Q: What does PBEsol give for orthorhombic Al₃NPAs (space group Imm2) (-0.5% strain applied along the [010] axis)?
A: The strain-induced change in total energy is 0.180 meV/atom and the applied uniaxial stress (σ > 0 for tension) is -0.688 GPa.

Task: estimate the PBEsol result for trigonal RaPbSO₆ (space group P312).
Answer: volume 15.1 A^3/atom

Task: estimate the optB86b-vdW result for tetragonal LaTiPt₂Ga intermetallic (space group I4̄m2).
Answer: volume 19.8 A^3/atom

Q: What does MACE-MPA-0 (machine-learned potential) give for cubic TaCr₂Mn intermetallic (space group F4̄3m)?
A: The Voigt–Reuss–Hill shear modulus is 90.29 GPa, the isotropic Young's modulus in the Voigt–Reuss–Hill (VRH) scheme is 236.9 GPa, the elastic stiffness coefficient c11 is 371.8 GPa, the elastic stiffness coefficient c12 is 129.3 GPa, the elastic stiffness coefficient c44 is 74.03 GPa and the ν_VRH is 0.312.